DFT results

r2SCAN-D4//PBE0-D3(BJ) gives the gas-phase reaction ZnMe(vinyl) → ZnMe + vinyl (remark: not checked against measurements) a bond dissociation enthalpy at 298 K of 315.8 kJ/mol.
ωB97M-V//PBE0-D3(BJ) predicts that the gas-phase reaction HfCl3(NHtBu) → HfCl3 + NHtBu (remark: not checked against measurements) has a bond dissociation enthalpy at 298 K of 432.4 kJ/mol, a Gibbs energy of reaction at 298 K and 1 bar of 377 kJ/mol, a Gibbs energy of reaction at 500 K and 1 bar of 337 kJ/mol and a Gibbs energy of reaction at 700 K and 1 bar of 298 kJ/mol.
ωB97M-V//PBE0-D3(BJ) gives the gas-phase reaction ZrCl3(StBu) → ZrCl3 + StBu (remark: not checked against measurements) a bond dissociation enthalpy at 298 K of 346.6 kJ/mol, a Gibbs energy of reaction at 298 K and 1 bar of 295 kJ/mol, a Gibbs energy of reaction at 500 K and 1 bar of 257 kJ/mol and a Gibbs energy of reaction at 700 K and 1 bar of 219 kJ/mol.
PBE0-D3(BJ) predicts that the gas-phase reaction SnF4(CO) → SnF4 + CO (remark: not checked against measurements) has a bond dissociation enthalpy at 298 K of 24.5 kJ/mol and a reaction entropy at 298 K and 1 bar of 121 J/(mol K).
PBE0-D3(BJ) gives the gas-phase reaction Zr(MeCp)Br3 → Zr(MeCp)Br2 + Br (remark: not checked against measurements) a bond dissociation enthalpy at 298 K of 389.7 kJ/mol and a reaction entropy at 298 K and 1 bar of 147 J/(mol K).
r2SCAN-D4//PBE0-D3(BJ) predicts that the gas-phase reaction Ir(triaz)3 → Ir(triaz)2 + triaz (triaz: 1,3-diisopropyltriazenido) (remark: not checked against measurements) has a bond dissociation enthalpy at 298 K of 268.2 kJ/mol.
ωB97M-V//PBE0-D3(BJ) gives the gas-phase reaction Rh(thd)(C2H4)2 → Rh(C2H4)2 + thd (thd: 2,2,6,6-tetramethyl-3,5-heptanedionato) (remark: not checked against measurements) a bond dissociation enthalpy at 298 K of 362.9 kJ/mol, a Gibbs energy of reaction at 298 K and 1 bar of 291 kJ/mol, a Gibbs energy of reaction at 500 K and 1 bar of 242 kJ/mol and a Gibbs energy of reaction at 700 K and 1 bar of 192 kJ/mol.
PBE0-D3(BJ) predicts that the gas-phase reaction BMeCl2 → BMeCl + Cl (remark: not checked against measurements) has a bond dissociation enthalpy at 298 K of 500.9 kJ/mol and a reaction entropy at 298 K and 1 bar of 147 J/(mol K).
ωB97M(2)//PBE0-D3(BJ) gives the gas-phase reaction Ir(CO)3(NO) → Ir(CO)2(NO) + CO (remark: not checked against measurements) a bond dissociation enthalpy at 298 K of 132.9 kJ/mol.
r2SCAN-D4//PBE0-D3(BJ) gives the gas-phase reaction TiCp2Cl2 → TiCpCl2 + Cp (remark: not checked against measurements) a bond dissociation enthalpy at 298 K of 233.8 kJ/mol.
ωB97M(2)//PBE0-D3(BJ) gives the gas-phase reaction Zn(NHtBu)2 → Zn(NHtBu) + NHtBu (remark: not checked against measurements) a bond dissociation enthalpy at 298 K of 340.1 kJ/mol.
r2SCAN-D4//PBE0-D3(BJ) predicts that the gas-phase reaction Cu(Me-amd)2 → Cu(Me-amd) + Me-amd (Me-amd: N,N'-dimethylacetamidinato) (remark: not checked against measurements) has a bond dissociation enthalpy at 298 K of 292.4 kJ/mol.